According to DFT-r2SCAN, the (11-20) surface of CdHgSSe [P3m1] (8.5 Å film) has an electron affinity of 4.45 eV.

According to DFT-r2SCAN, a sheet of CaO4Cl2 has an electron affinity of 1.61 eV.

According to DFT-HSE06, the (100) Na₂O₄PTl surface [I-42m] (d_slab = 11.2 Å) has an electron affinity of 2.82 eV.

At the DFT-PBEsol level, the (010) surface of Mg2CdZnSe4 [Cm] (6.3 Å film) shows an electron affinity of 3.65 eV.

At the DFT-PBEsol level, the (11-20) surface of In3GaP2Sb2 [R3m] (10.8 Å film) shows an electron affinity of 4.10 eV.

According to rMS-RPBEl, the (010) surface of Ga4Se3Te3 [Cm] (8.1 Å film) has an electron affinity of 3.70 eV.

According to DFT-PBEsol, the (11-20) F₆ReZn surface [R-3] (d_slab = 5.2 Å) has an electron affinity of 4.60 eV.

At the r2SCAN+D3(BJ)-ATM level, a sheet of Re2STe3 [P-1] (2 layers) shows an electron affinity of 4.04 eV.